| Compound | Case | Theory | Remark | Co-adsorption energy of both molecules before reaction (negative if bound) [eV] | Reaction energy (from the separated reactants to the separated products) [eV] | Reaction energy (from the separated reactants to the separated products, at the best site found) [eV] |
|---|---|---|---|---|---|---|
| (101̄0)-oriented β-Si₃N₄ covered by NH₂ and NH species at respective areal densities of 4.5 and 4.5 per nm² | etch step (*N)3Si(NH2) + HF(g) + NH3(g) → (*N)2SiF(NH2) + *NH + NH3(g) (HF breaking the Si-N back bond, with NH3 as the proton's relay), lateral cell size: 1.32 nm² | rev-vdW-DF2//r2SCAN+rVV10 | not checked against measurements | -1.43 | -0.48 | -0.77 |
| silylated a-SiO₂ (OSiMe3: 2.1 nm⁻², OH: 2.1 nm⁻²) | etch step (*O)3Si(OH) + HF(g) + H2O(g) → (*O)2SiF(OH) + *OH + H2O(g) (HF breaking the Si-O back bond, with H2O as the proton's relay), Si center with Si-O distances of 1.60, 1.61, 1.62 and 1.65 Å before reaction, 1.61 Å bond cleaved, 1.45 nm² simulation cell | RPBE//r2SCAN+rVV10 | not checked against measurements; one patch of a glass that a learned potential made; one site of one small amorphous model | -0.57 | 1.38 | -0.65 |